DFT results

| Compound | Symmetry | Method | Total magnetic moment per atom [μ_B/atom] |
|---|---|---|---|
| ScMn3P2 | C2/m | r²SCAN | 0.00 |
| rhombohedral GaNiS₂ | R3m, rhombohedral | r²SCAN | 0.00 |
| rhombohedral Y₂LaP | R-3m, rhombohedral | r²SCAN+rVV10 | 0.00 |
| cubic Np₃CaRb₄O₁₂ | Im-3m, cubic | r²SCAN | 0.00 |
| tetragonal Pt₆CoV | P4/mmm, tetragonal | r²SCAN | 0.00 |
| Ac2CoSnO6 | C2/m | r²SCAN+U | 0.00 |
| yaroshevskite (V₄Cu₉O₁₈Cl₂) | - | r²SCAN+U | 0.09 |
| K2Sc2PuS6 | C2/m | r²SCAN+rVV10 | 0.36 |